[AM05] Sr2GeS4 (P21/m): cell volume per atom = 25.2 Å³ per atom
[PBEsol] AgInC4P2N2 (Cmm2): orientationally averaged electronic relative permittivity εr,∞ = 2.756, polarization-averaged long-wavelength refractive index = 1.660
[PET-OMat-S+D3(BJ) (machine-learned potential)] Mg5ZnS2Te4 (Cm): cell volume per atom = 28.2 Å³ per atom
[PET-MAD-S 1.6 (machine-learned potential)] AgZn2InO4 (I-42m), -1% uniaxial strain along [110]: cell volume per atom = 13.7 Å³ per atom
[r²SCAN+D3(BJ)] InSbS3 (C2/m), +0.5% biaxial strain in the (100) plane: longest In bond length in the first coordination shell = 2.627 Å, perpendicular strain ε⊥ along the (100) normal = -0.400 %
[PET-MAD-S 1.6+D3(BJ) (machine-learned potential)] ScRhTe (F-43m): minimum optical phonon frequency ω_min at the Γ point (imaginary modes negative) = 180.1 1/cm
[PBEsol] RbCdLaF6 (P312): arithmetic mean of the Voigt and Reuss shear moduli = 8.86 GPa, Young's modulus (Voigt–Reuss–Hill average) = 23.48 GPa, C11 = 50.24 GPa, C12 = 31.40 GPa, C13 = 15.78 GPa
[r2SCAN] RuWCN (Amm2): cell volume per atom = 10.4 Å³ per atom